{"compound": "Ni4Ge3As9", "space_group": "Cm, No. 8", "method": "DFT (PBE)", "formation energy [eV per atom]": -0.17}